Calculated properties

CoCuRhTi (space group F-43m) was studied in r²SCAN-L, where its density of states within about 0.2 eV of the Fermi level equals 0.947 states/eV per atom, its mean Fermi velocity equals 2.189 10⁵ m/s, its spin polarisation near the Fermi level equals -66.76 % and its largest spin moment on one atom equals 0.901 μB.
Within HSE06+D3(BJ), HfTe<sub>6</sub>Ti<sub>2</sub> (space group P-31m) is found to have a calculated band gap of 0.00 eV.